Simulation summary

Calculations on YOF (R-3m) (keeping the BiOF lattice) with G0W0+BSE yield a lowest direct exciton binding energy of 1.232 eV and a n(589 nm) with excitonic effects of 1.890. Measurements on unstrained YOF (orthorhombic) find a refractive index of 1.76 (at 589 nm).
With HISS+SOC, we obtain for PbHg4SeTe4 (Imm2) a computed VBM–CBM gap of 1.14 eV.
Calculations on Y$_2$Sc$_2$InN$_5$ (C2) with DFT (r2SCAN) (remark: doubtful) yield an electron band mass of 0.42 m_0.
Calculations on Mo$_2$ZnC (R-3m) (keeping the Cr$_2$ZnC lattice) with vdW-DF yield an average DOS within approximately ±0.2 eV of the Fermi level of 0.626 states/eV per atom and an average electron speed at the Fermi level of 4.179 10⁵ m/s.
Calculations on LaYTa$_2$O$_8$ (P2) (+1.2% shear deformation between [010] and [001]) with hybrid DFT (HSE06) yield a computed smallest direct gap of 5.832 eV, an E(ε) − E(0) of 0.352 meV/atom and a shearing stress of 0.737 GPa.
With MACE-MPA-0 (machine-learned potential), we obtain for Fe$_2$CoPt$_2$Ni (P4mm) a modulus of rigidity (Hill average) of 95.95 GPa, a Young's modulus (Voigt–Reuss–Hill average) of 250.7 GPa, a stiffness matrix element C11 of 361.9 GPa, a stiffness matrix element C12 of 98.72 GPa, a stiffness matrix element C13 of 178.5 GPa and a stiffness matrix element C33 of 307.4 GPa.
Calculations on Y2TaN3O (Immm) with MACE-MPA-0 (machine-learned potential) yield an atomic volume of 13.8 Å³ per atom.
Calculations on CoRuCuAl2 (P4mm) with DFT (PBEsol) yield an atomic volume of 12.2 Å³ per atom.
Calculations on In$_6$GaAs$_7$ (R3) (keeping the In$_6$GaP$_7$ lattice) with GW (G0W0@r2SCAN) yield a computed smallest direct gap of 1.089 eV.
Calculations on Ag$_2$CeN$_2$ (P-3m1) (under biaxial strain of +2.4% in the (0001) plane) with optB88-vdW yield an average DOS within approximately ±0.2 eV of the Fermi level of 0.104 states/eV per atom.
With WC, we obtain for InGa$_4$NAs$_4$ (R3m) a computed VBM–CBM gap of 0.00 eV.
Calculations on an ultrathin sheet of TaMoS$_2$Se$_2$ (uniaxial Δa/a$_0$ = +4% at fixed transverse dimensions, with a the shortest lattice vector) with hybrid DFT (HSE06) yield an average DOS within approximately ±0.2 eV of the Fermi level of 0.225 states/eV per atom, an E(ε) − E(0) of 19.34 meV/atom and an in-plane uniaxial stress (+ tensile, − compressive) of 4.553 N/m.
Calculations on UMn2Sn2 (I4/mmm) with hybrid DFT (HSE06) (remark: not the ground state; doubtful: the average over energy may be far from the value at the Fermi level itself, and can even change the other way) yield an average DOS within approximately ±0.2 eV of the Fermi level of 0.320 states/eV per atom.
With DFT (PBEsol), we obtain for CsRb2TcO4 (I-4) (remark: doubtful: two programs disagree under PBEsol) a ΔH$_f$ of -1.60 eV/atom.
Calculations on VAu$_2$ (Cmcm) (under biaxial strain of -1.5% in the (001) plane) with MS-PBEl yield an average DOS within approximately ±0.4 eV of the Fermi level of 0.534 states/eV per atom and a highest spin moment of any atom of 1.999 Bohr magnetons.
With r2SCAN+rVV10, we obtain for GaBN$_2$ (P-6m2) an electron band mass of 0.60 m_0.
Calculations on wurtzite MgSe (P6$_3$mc) (-1.5% [1-100] uniaxial strain) with GW (G0W0@PBE) yield a computed VBM–CBM gap of 4.19 eV. Experiment gives unstrained MgSe (zincblende, F-43m) a band gap of 4.0 eV.
Calculations on C$_{14}$H$_{12}$O$_8$S$_4$ (P-1) (external pressure of 4.5 GPa) with DD-r2SCANH yield a computed smallest direct gap of 2.338 eV.
With SCAN+rVV10, we obtain for Pb$_5$HgS$_4$Se$_2$ (P-6m2) a computed VBM–CBM gap of 0.15 eV.
Calculations on BiInF$_6$ (R-3) with HSE06+BSE yield a lowest direct exciton binding energy of 1.089 eV, a first bright exciton energy E$_X$ of 4.872 eV and a n(589 nm) with excitonic effects of 1.755.
With r2SCAN+D3(BJ), we obtain for TaNb3S8 (Imm2) (at 1.5 GPa) a maximum first-shell bond length around sulfur of 2.483 Å and a volumetric strain of -3.179 %.
Calculations on YTaO4 (Cmc21) (+1.5% uniaxial strain along [001]) with DFT (r2SCAN) (remark: doubtful) yield a hole effective mass (harmonic mean over directions) of 2.229 m_0.
With DFT (PBEsol), we obtain for Mo$_2$NbW$_5$ (Cmmm) a ΔH$_f$ of -0.03 eV/atom.
Calculations on Sr$_2$Pd$_3$AgBi$_4$ (P-4m2) with hybrid DFT (HSE06) yield a computed VBM–CBM gap of 0.00 eV.